DFT results

With RPBE, we obtain for Li2AgPd in Fm-3m an electronic density of states near the Fermi level (within about 0.2 eV) of 0.253 states/eV per atom, a G$_{VRH}$ of 16.42 GPa, an E$_{Hill}$ of 44.78 GPa, a second-order elastic constant C$_{11}$ of 59.27 GPa, a second-order elastic constant C$_{12}$ of 52.34 GPa and a second-order elastic constant C$_{44}$ of 39.66 GPa.
Calculations on Sn$_{3}$PtSe$_{8}$ in C2/m with HSE06 (remark: doubtful: the step to a band edge, which was taken from another method's bands, may not hold here) yield a computed E$_{g}$ (direct) of 0.807 eV.
With PBE, we obtain for fcc LaH$_{3}$ (-0.5% [110] uniaxial strain) (remark: doubtful) an electronic density of states near the Fermi level (within about 0.2 eV) of 0.023 states/eV per atom.
With PBE, we obtain for PbCdH4 in No. 123 (at 2 GPa) an atomic volume of 12 A^3/atom.
Calculations on SnCO$_{4}$ in I-4 ((001) plane strained biaxially by +1.2%) with GW (G0W0 from PBE) yield a computed band gap of 4.6 eV.
With PBEsol, we obtain for Mg2SnSiAs4 in I-4 an atomic volume of 25 A^3/atom.
With LDA, we obtain for KLaTi$_{2}$O$_{6}$ in P4/mmm ((100) plane strained biaxially by -3%) an atomic volume of 11 A^3/atom.
With SevenNet-l3i5 (machine-learned potential), we obtain for Co$_{3}$Te$_{4}$ in Fd-3m ((001) plane strained biaxially by +1%) an E$_{strained}$ − E$_{unstrained}$ of 1.841 meV atom⁻¹ and an average in-plane stress (tensile positive) of 1.391 GPa.